Computed values

| compound | symmetry | case | functional | remark | result |
|---|---|---|---|---|---|
| AuBTe2 | I-42d | - | HSE06+D3 | - | electronic contribution to the dielectric constant 11.92; min ω_opt(Γ) 20 cm⁻¹; frequency of the highest optical mode at the Γ point (LO–TO splitting included) 561 cm⁻¹ |
| Zn₃BeS₄ | #186 | - | DFT-r2SCAN | - | bulk modulus B 82 GPa |
| Sr₅Sb₂O₂ | #46 | - | DFT-HSE06 | - | minimum vertical separation between the two lowest conduction bands near the CBM (HSE06, up to 5 eV) 0.02 eV; heavier-carrier mean m* from HSE06 0.39 m_e |
| Zr₃NbN₄ | #221 | - | DFT-r2SCAN | - | total magnetic moment per atom 0.0 μB/atom |
| ZnBe₂N₂ | #36 | (0 1 0) facet | DFT-r2SCAN | - | surface energy per unit area 1.2 J m⁻² |
| NaCuO2 | Amm2 | temperature: 300 | Boltzmann equation in the hybrid HSE06 | - | HSE06-BTE ⟨κ_l⟩ at 300 K 15.67 W/m-K; κ_L along the lowest-κ_L direction (HSE06, 300 K) 4.26 W/m-K; HSE06 anisotropy ratio (max/min) of the lattice thermal conductivity at 300 K 8.7; mean relative phonon linewidth at 300 K (HSE06) 2.5 %; relative coherence contribution to the lattice thermal conductivity at 300 K (BTE, HSE06) 2.16 % |
| Pt₄Ge₃Sb₂Te₃ | #1 | - | r²SCAN+rVV10 | - | crystallographic density D_x 10.62 g/cc; energy above the convex hull of competing phases 20 meV/atom; cohesive energy E_c 4.64 eV/atom |
| Na₂PbCd₃O₆ | #151 | (11-24) facet | DFT-r2SCAN | - | VBM depth below vacuum 5.1 eV |
| ordered GaSe₀.₅S₀.₅ | #186 | - | HSE06 with spin-orbit coupling where it matters, over all directions | - | m_e* 0.48 m_e |
| LiBO₂ | #33 | temperature: 300 | DFT-HSE06 | - | lattice thermal conductivity (LTC) along the highest-LTC direction, HSE06-BTE, 300 K 39.09 W/m-K; isotopically pure mean κ_L at 300 K (HSE06, BTE) 38.29 W/m-K; fractional four-phonon scattering rate Γ_4/Γ_tot of heat-carrying phonons at 300 K from the HSE06 Boltzmann transport equation (BTE) 4.0 %; Λ at κ_cum/κ_L = 0.5 (HSE06 phonon BTE, 300 K) 102.2 nm; a-axis lattice thermal conductivity at 300 K (BTE, HSE06) 33.31 W/m-K; lattice thermal conductivity along the b axis at 300 K from the Boltzmann transport equation with HSE06 39.09 W/m-K |
| TaO₂Br | #63 | - | DFT-r2SCAN | - | formation energy per atom -2.5 eV/atom |
| Rb₄Cu₂HgO₄ | #53 | - | r²SCAN+U | - | shear modulus G 9 GPa; Young's modulus E 25 GPa |
| LaYCu₂Sn₂ | #156 | - | DFT-r2SCAN | - | total magnetic moment per atom 0.0 μB/atom |
| Ac₃C₄ | #65 | (1 0 0) facet | DFT-r2SCAN | - | vacuum work function 2.8 eV |
| Ba₂ScIrO₆ | #225 | (1 0 0) facet | DFT-r2SCAN | - | surface energy per unit area 1.3 J m⁻² |
| Ba₆Ag₂Zn | #69 | - | anisotropic Eliashberg theory in r²SCAN | - | anisotropic Eliashberg T_c (r2SCAN, with any spin-orbit correction) 0.1 K |
| BaPt₅Si | #123 | (2 0 1) facet | DFT-PBEsol | perhaps lowered by a distortion | surface energy per unit area 0.8 J m⁻² |
| CsNa₂Mo₃O₆ | #164 | - | r²SCAN+U | - | formation energy per atom -1.9 eV/atom |
| K₂Sn₂O₃ | #155 | wavelength: 580, thickness: 600, diameter: 10, bias: 0.5, gap: HSE06, bands: semilocal | a photodiode's simulation (drift-diffusion, with HSE06's gap and AMSET on r²SCAN's bands) | - | quantum efficiency at a wavelength of 580 nm 97 % |
| Ba3SiO5 | I4/mcm | - | DFT-r2SCAN | - | formation energy per atom -3.2 eV/atom |
| Cu9Cd3SnSb3S13 | R3 | - | DFT-HSE06 | - | calculated minimum direct band gap 2.08 eV; crystallographic density D_x 4.97 g/cc; energy above the convex hull of competing phases 8 meV/atom |
| BeAl₉BO₁₆ | #160 | - | DFT-r2SCAN | - | formation energy per atom -3.1 eV/atom |
| Cr9C7N2 | Amm2 | (010) surface, no spin | DFT-r2SCAN | - | surface energy per unit area 3.6 J m⁻² |
| PaAsSe | #129 | - | r²SCAN+rVV10 | - | crystallographic density D_x 9.45 g/cc; energy above the convex hull of competing phases 29 meV/atom; cohesive energy E_c 5.53 eV/atom; DOS at the Fermi level 0.29 per eV per atom |